{"compound": "CaSi2", "space_group": "R-3m", "system": "interstitial O next to a vacancy of Ca, in a hole beside the vacant site", "method": "RPBE", "remark": "not checked against measurements; probably only metastable against splitting into two defects", "formation energy relative to the most stable O site in the extreme Ca-rich limit, where a native defect has zero formation energy [eV]": 2.53, "formation energy relative to the most stable O site in the extreme Si-rich limit, where a native defect has zero formation energy [eV]": 0.28, "relative formation energy of O (most stable site = 0) at chemical potentials midway between the two limits [eV]": 1.41}
{"compound": "Ru", "space_group": "P63/mmc", "system": "oxygen displaced off-center from the ruthenium lattice site", "method": "RPBE", "remark": "not checked against measurements", "formation energy above that of the most favorable O site [eV]": 0.19}
{"compound": "Ta", "space_group": "Im-3m", "system": "nearest-neighbor Va_Ta–O_i pair", "method": "DFT-PBEsol", "remark": "not checked against measurements", "formation energy above that of the most favorable O site [eV]": 2.15}
{"compound": "Al2La", "space_group": "Fd-3m", "system": "nearest-neighbor Va_La–O_i pair", "method": "DFT-PBEsol", "remark": "not checked against measurements", "formation energy relative to the most stable O site in the extreme Al-rich limit, where a native defect has zero formation energy [eV]": 0.29, "formation energy relative to the most stable O site in the extreme La-rich limit, where a native defect has zero formation energy [eV]": 2.68, "relative formation energy of O (most stable site = 0) at chemical potentials midway between the two limits [eV]": 1.49}
{"compound": "Pd2Al3", "space_group": "P-3m1", "system": "nearest-neighbor Va_Al–O_i pair, V_Al at Wyckoff 2d", "method": "DFT-PBEsol", "remark": "not checked against measurements; a lower pair with a displaced host atom isn't counted; only metastable, as the same atoms are lower as a pair", "formation energy relative to the most stable O site in the extreme Pd-rich limit, where a native defect has zero formation energy [eV]": 2.12, "formation energy relative to the most stable O site in the extreme Al-rich limit, where a native defect has zero formation energy [eV]": 3.22, "relative formation energy of O (most stable site = 0) at chemical potentials midway between the two limits [eV]": 2.46}
{"compound": "Al3Ta", "space_group": "I4/mmm", "system": "interstitial O next to a vacancy of Al, vacancy on the 4d Al site, D022 structure", "method": "DFT-PBEsol", "remark": "not checked against measurements", "formation energy relative to the most stable O site in the extreme Al-rich limit, where a native defect has zero formation energy [eV]": 3.40, "formation energy relative to the most stable O site in the extreme Ta-rich limit, where a native defect has zero formation energy [eV]": 0.76, "relative formation energy of O (most stable site = 0) at chemical potentials midway between the two limits [eV]": 1.90}